compound  system  theory  remark  result
aqueous SiH$_{2}$(GeH$_{3}$)-OH + HF reaction (Si–O cleavage, SiGe cluster model)  3 extra explicit H2O, [etchant] = 1 M, associative pathway  ωB97M-V/C-PCM//B3LYP-D4  this method missed its lab check; the change with temperature is unreliable  log10 of the Eyring rate per bond in s⁻¹ (80 °C, 1 mol/L of etchant) 1.4
breaking of the silicon-silicon bond in SiH$_{2}$F-SiH$_{3}$ (a molecular model of silicon) by the OH⁻ ion in water  3 extra explicit H2O, [etchant] = 1 M, associative pathway  r²SCAN-D4/SMD//B3LYP-D4  this method missed its lab check; the change with temperature is unreliable; rough, as its top isn't a saddle  log10 of the Eyring rate per bond in s⁻¹ (80 °C, 1 mol/L of etchant) 7.0
the aqueous cleavage of the In-N bond of InF2(H2O)-NHIn(OH)2(H2O) (a cluster model of InN) by acid hydrolysis with H3O⁺  3 further explicit waters, etchant at 1 mol/L, hydrolysis  LC-ωPBE-D3(BJ)/SMD//B3LYP-D4  this method missed its lab check; the change with temperature is unreliable; the metal has fewer neighbors than in many solids, so may react far more easily than its film; the metal may hold too few waters; ωB97M-V's barriers on metals are below measured ones; forms with a further bridge, which can be much lower, were left out  log10 of the Eyring rate per bond in s⁻¹ (80 °C, 1 mol/L of etchant) 1.4; log10 of the Eyring rate per bond in s⁻¹ (160 °C, 1 mol/L of etchant) 3.6
the aqueous cleavage of the V-O bond of VO(OH)2-OVO(OH)2 (a cluster model of V2O5) by acid hydrolysis with H3O⁺  3 further explicit waters, etchant at 1 mol/L, hydrolysis  ωB97M-V/SMD//B3LYP-D4  this method missed its lab check; the change with temperature is unreliable; the metal has fewer neighbors than in many solids, so may react far more easily than its film; the metal may hold too few waters; ωB97M-V's barriers on metals are below measured ones; forms with a further bridge, which can be much lower, were left out  log10 of the Eyring rate per bond in s⁻¹ (80 °C, 1 mol/L of etchant) 1.3; log10 of the Eyring rate per bond in s⁻¹ (160 °C, 1 mol/L of etchant) 1.4
cleavage of the Si–Ge bond by aqueous NH$_{2}$O⁻ in the Si(OH)$_{3}$-GeH$_{3}$ cluster model of SiGe  3 extra explicit H2O, [etchant] = 1 M, associative pathway  r²SCAN-D4/SMD//B3LYP-D4  this method missed its lab check; the change with temperature is unreliable; ωB97M-V's barriers for Ge and SiGe are far above those from measured etch rates  log10 of the Eyring rate per bond in s⁻¹ (80 °C, 1 mol/L of etchant) 6.3
aqueous cleavage of the Si-Si bond of SiH(OSiH3)2-SiH3 (a cluster model of silicon's native oxide) by acid hydrolysis with H3O⁺  3 additional explicit water molecules, 1 M etchant, direct pathway without adduct formation  LC-ωPBE-D3(BJ)/SMD//B3LYP-D4  this method missed its lab check; the change with temperature is unreliable; probably too high, as the hydronium must stay beside the bond  log10 of the Eyring rate per bond in s⁻¹ (80 °C, 1 mol/L of etchant) -13.9; log10 of the Eyring rate per bond in s⁻¹ (160 °C, 1 mol/L of etchant) -10.9
aqueous oxidation of the Si-Si bond of SiF3-SiH2PH2 (a cluster model of phosphorus-doped silicon) by HO2⁻  reactants plus 3 explicit H2O, etchant conc. 1 M, multistep oxidative route  r²SCAN-D4/SMD//B3LYP-D4  this method missed its lab check; the change with temperature is unreliable  log10 of the Eyring rate per bond in s⁻¹ (80 °C, 1 mol/L of etchant) 9.1
the aqueous cleavage of the P-O bond of PH(O)(OCH2CH3)-OCH2CH3 by acid hydrolysis with H3O⁺  3 further explicit waters, etchant at 1 mol/L, associative path  LC-ωPBE-D3(BJ)/SMD//B3LYP-D4  this method missed its lab check; the change with temperature is unreliable; probably too high, as the hydronium must stay beside the bond  log10 of the Eyring rate per bond in s⁻¹ (80 °C, 1 mol/L of etchant) -6.7
Si–N bond cleavage in Si(CH$_{2}$SiH$_{3}$)(OH)$_{2}$-NHSiH$_{3}$ (SiCN cluster model) by HF with H$_{3}$PO$_{4}$ in aqueous solution  1 M pre-complexed etchant, +3 explicit H2O, associative route  LC-ωPBE-D3(BJ)/SMD//B3LYP-D4  this method missed its lab check; the change with temperature is unreliable; ωB97M-V's Si-N barriers are far below those from measured etch rates  log10 of the Eyring rate per bond in s⁻¹ (80 °C, 1 mol/L of preassociated etchant) 4.1; log10 of the Eyring rate per bond in s⁻¹ (160 °C, 1 mol/L of preassociated etchant) 3.7
the aqueous oxidation of the Si-Si bond of Si(OH)-Si at a corner of a ten-atom cage cut from silicon and capped with H, as on a (111) face (a cluster model of silicon) by peracetic acid with HF  3 further explicit waters, etchant at 1 mol/L, its parts already together, multistep oxidation  PBE0-D3(BJ)/SMD//B3LYP-D4  this method missed its lab check; the change with temperature is unreliable  log10 of the Eyring rate per bond in s⁻¹ (80 °C, 1 mol/L of preassociated etchant) -0.2
aqueous SiF$_{3}$-OSiH$_{3}$ + HF reaction (Si–O cleavage, SiO$_{2}$ cluster model)  no further explicit solvent waters, etchant at 1 M, associative pathway  r²SCAN-D4/SMD//B3LYP-D4  this method missed its lab check; the change with temperature is unreliable  log10 of the Eyring rate per bond in s⁻¹ (80 °C, 1 mol/L of etchant) -1.8
aqueous etch step in which OH⁻ breaks the Si-O bond of the Sn-silicate cluster Si(OH)$_{3}$-OSn(OH)$_{3}$  3 extra explicit H2O, [etchant] = 1 M, associative pathway  LC-ωPBE-D3(BJ)/SMD//B3LYP-D4  this method missed its lab check; the change with temperature is unreliable; the metal has fewer neighbors than in many solids, so may react far more easily than its film; the metal may hold too few waters; forms with a further bridge, which can be much lower, were left out  log10 of the Eyring rate per bond in s⁻¹ (80 °C, 1 mol/L of etchant) 2.1
aqueous-phase hydrolysis of the In-Sb linkage by H$_{3}$O⁺ in the In(OH)$_{2}$(H$_{2}$O)-SbH$_{2}$ cluster representing InSb  hydrolysis in 1 M etchant with 3 extra explicit solvent waters  ωB97M-V/C-PCM//B3LYP-D4  this method missed its lab check; the change with temperature is unreliable; the metal has fewer neighbors than in many solids, so may react far more easily than its film; the metal may hold too few waters; ωB97M-V's barriers on metals are below measured ones  log10 of the Eyring rate per bond in s⁻¹ (80 °C, 1 mol/L of etchant) -10.2; log10 of the Eyring rate per bond in s⁻¹ (160 °C, 1 mol/L of etchant) -6.3
aqueous oxidation of the Si-H bond of Si(SiH3)(CH3)(OH)-H (a cluster model of silicon with carbon) by peracetic acid  reactants plus 3 explicit H2O, etchant conc. 1 M, multistep oxidative route  ωB97M-V/C-PCM//B3LYP-D4  this method missed its lab check  log10 of the Eyring rate per bond in s⁻¹ (25 °C, 1 mol/L of etchant) -7.4
aqueous etch step in which HF$_{2}$⁻ breaks the Si-O bond of the Ti-silicate cluster SiF$_{3}$-OTi(OH)$_{3}$  3 extra explicit H2O, [etchant] = 1 M, associative pathway  ωB97M-V/C-PCM//B3LYP-D4  this method missed its lab check; the change with temperature is unreliable; the metal has fewer neighbors than in many solids, so may react far more easily than its film; the metal may hold too few waters; forms with a further bridge, which can be much lower, were left out  log10 of the Eyring rate per bond in s⁻¹ (80 °C, 1 mol/L of etchant) 2.1
Si–Si bond breaking by HF attack on Si(SiH$_{3}$)(OH)$_{2}$-SiH$_{3}$ in water (cluster model for Si)  4 extra explicit H2O, [etchant] = 1 M, associative pathway  PBE0-D3(BJ)/SMD//B3LYP-D4  this method missed its lab check; the change with temperature is unreliable  log10 of the Eyring rate per bond in s⁻¹ (80 °C, 1 mol/L of etchant) 0.5
aqueous cleavage of the Ge-O bond of GeH(GeH3)2-OH (a cluster model of germanium) by OH⁻  3 extra explicit H2O, [etchant] = 1 M, associative pathway  r²SCAN-D4/SMD//B3LYP-D4  this method missed its lab check; the change with temperature is unreliable  log10 of the Eyring rate per bond in s⁻¹ (80 °C, 1 mol/L of etchant) 6.5
Si–O bond cleavage in Si(OSiH$_{3}$)$_{2}$(OH)-OH (SiO$_{2}$ cluster model) by HF with H$_{3}$PO$_{4}$ in aqueous solution  1 M pre-complexed etchant, +3 explicit H2O, associative route  LC-ωPBE-D3(BJ)/SMD//B3LYP-D4  this method missed its lab check; the change with temperature is unreliable  log10 of the Eyring rate per bond in s⁻¹ (80 °C, 1 mol/L of preassociated etchant) 1.6; log10 of the Eyring rate per bond in s⁻¹ (160 °C, 1 mol/L of preassociated etchant) 1.5
aqueous cleavage of the Si-Si bond of SiH(OSiH3)(SiH3)-SiH3 (a cluster model of silicon's native oxide) by acid hydrolysis with H3O⁺  3 additional explicit water molecules, 1 M etchant, direct pathway without adduct formation  ωB97M-V/C-PCM//B3LYP-D4  this method missed its lab check; the change with temperature is unreliable; probably too high, as the hydronium must stay beside the bond  log10 of the Eyring rate per bond in s⁻¹ (80 °C, 1 mol/L of etchant) -14.9; log10 of the Eyring rate per bond in s⁻¹ (160 °C, 1 mol/L of etchant) -11.7
aqueous cleavage of the Si-N bond of Si(OPO(OH)2)(OH)2-NHSiH3 (a cluster model of nitride in phosphoric acid) by OH⁻ with N(CH3)4⁺  1 M pre-complexed etchant, +3 explicit H2O, associative route  LC-ωPBE-D3(BJ)/SMD//B3LYP-D4  this method missed its lab check; the change with temperature is unreliable; ωB97M-V's Si-N barriers are far below those from measured etch rates  log10 of the Eyring rate per bond in s⁻¹ (80 °C, 1 mol/L of preassociated etchant) 3.9
the aqueous oxidation of the Si-Sb bond of Si(OH)3-SbH2 (a cluster model of antimony-doped silicon) by HO2⁻  3 further explicit waters, etchant at 1 mol/L, multistep oxidation  ωB97M-V/C-PCM//B3LYP-D4  this method missed its lab check; the change with temperature is unreliable  log10 of the Eyring rate per bond in s⁻¹ (80 °C, 1 mol/L of etchant) 7.5
cleavage of the Sn–O bond in the tin-oxo resist model cluster Sn(OH)$_{3}$-OSn(OH)$_{2}$CH$_{3}$ by aqueous HF  3 additional explicit waters, etchant concentration 1 mol/L, via initial coordination of the entering group to the metal  PBE0-D3(BJ)/SMD//B3LYP-D4  this method missed its lab check; the metal has fewer neighbors than in many solids, so may react far more easily than its film; the metal may hold too few waters; ωB97M-V's barriers on metals are below measured ones; forms with a further bridge, which can be much lower, were left out  log10 of the Eyring rate per bond in s⁻¹ (25 °C, 1 mol/L of etchant) 6.4
the aqueous cleavage of the Si-Si bond of Si(OH)3-Si(SiH3)2GeH3 (a cluster model of SiGe) by water  3 further explicit waters, in pure water, associative path  PBE0-D3(BJ)/SMD//B3LYP-D4  this method missed its lab check; the change with temperature is unreliable  log10 of the Eyring rate per bond in s⁻¹ (80 °C, in pure water) 1.1; log10 of the Eyring rate per bond in s⁻¹ (160 °C, in pure water) 1.9
aqueous Al(OH)F(H$_{2}$O)-OAl(OH)$_{2}$(H$_{2}$O) + HF reaction (Al–O cleavage, Al$_{2}$O$_{3}$ cluster model)  3 additional explicit waters, etchant concentration 1 mol/L, via initial coordination of the entering group to the metal  PBE0-D3(BJ)/SMD//B3LYP-D4  this method missed its lab check; the change with temperature is unreliable; the metal has fewer neighbors than in many solids, so may react far more easily than its film; the metal may hold too few waters; ωB97M-V's barriers on metals are below measured ones; forms with a further bridge, which can be much lower, were left out  log10 of the Eyring rate per bond in s⁻¹ (80 °C, 1 mol/L of etchant) 5.7